DFT results

When a (0001)-oriented surface of CdPbTe₂ (R3̄m, No. 166) is calculated with r2SCAN+rVV10, the γ_surf is 0.5 J/m^2. When the (331) surface of TiRhSn (F-43m) is calculated with DFT-PBEsol, the γ_surf is 1.4 J/m^2. When the (0001) surface of Ir2PbSn2 (P63/mmc) is calculated with DFT-r2SCAN, the γ_surf is 0.9 J/m^2. When the (101) surface of Ho2Ir2Zn (Immm) is calculated with DFT-r2SCAN, the γ_surf is 1.5 J/m^2. When a (102̄)-oriented surface of CuGeO₃ (P2₁/c, No. 14) is calculated with r2SCAN+U+rVV10, the γ_surf is 0.9 J/m^2. We ran DFT-r2SCAN on a (011̄2)-oriented surface of Ag₆Pd₇ (R3̄m, No. 166) and found that its γ_surf is 1.2 J/m^2. We ran r2SCAN+rVV10 on a (001)-oriented surface of Zn₂Au₂K (I4/mmm, No. 139) and found that its γ_surf is 0.7 J/m^2. When a (100)-oriented surface of Al₅AgO₈ (F4̄3m, No. 216) is calculated with r2SCAN+rVV10 (remark: may be polar), the γ_surf is 1.1 J/m^2.